Calculated properties

Formula, Space group, Method, Main component V_zz of the EFG tensor at Sc [×10²¹ V/m²], Electric field gradient asymmetry η at the scandium nucleus, Magnitude of e²qQ/h at the Sc site [MHz], Highest NQR transition frequency for Sc [MHz], Main component V_zz of the EFG tensor at Zr [×10²¹ V/m²], Electric field gradient asymmetry η at the zirconium nucleus
rhombohedral ScZrSeS, #160, r2SCAN meta-GGA, -0.90, 0.00, 4.78, 1.02, 1.18, 0.00